Computed values

rev-vdW-DF2 run on iPrOH adsorbed on bare W(110), molecular adsorbate, areal density 0.88 nm⁻² finished: shortest bond from adsorbate O to surface W = 2.19 Å